Simulation summary

When the reaction SiClCH3* → SiCH3* + Cl* on Si-terminated C49-TiSi2(021) (axes a < c < b) is calculated with harmonic transition-state theory on r2SCAN+rVV10//rev-vdW-DF2 (remark: the same calculation in rev-vdW-DF2 missed its lab check on barriers), the 200 °C forward rate constant, log10(k/s⁻¹) is 8.6, the 300 °C forward rate constant, log10(k/s⁻¹) is 9.3, the 400 °C forward rate constant, log10(k/s⁻¹) is 9.8 and the 300 °C reverse rate constant per site at unit coverages, log10(k/s⁻¹) is 3.5.

When polar orthorhombic (space group No. 29) Hf0.5Zr0.5O2 co-substituted with La (3.12% of cation sites) and Y (3.12% of cation sites) plus compensating O-site vacancies (1.56% of O sites) (fully relaxed, single Hf15Zr15LaYO63 SQS) is calculated with r²SCAN (remark: not checked against measurements), the ε_∞ (mean) is 4.83.

When gaseous CuF(dmap) (name: (1-dimethylamino-2-propoxo)fluorocopper) is calculated with PBE0-D3(BJ)//ωB97X-D3(BJ) (remark: not checked against measurements; a ground state's spin is unsure; the ion is at best metastable), the adiabatic ionisation energy is 8.43 eV.

When MoO2Br2 adsorbed on a full inhibitor layer of bis(dimethylamino)dimethylsilane (bound by SiMe2(NMe2)2 + H* → SiC4H12N* + C2H7N; 2.1 per nm²) on a-SiO2 (4.1 OH/nm²) (1.45 nm² supercell) is calculated with r2SCAN+rVV10 (remark: one patch of a glass that a learned potential made; the slab has a lower form), the smallest separation between an Mo atom of the molecule and an N atom of an inhibitor is 2.38 Å, the vertical distance of the precursor's Mo above the undisturbed layer's highest heavy atom is 1.9 Å and the Bader net charge of the adsorbate is -0.20 e.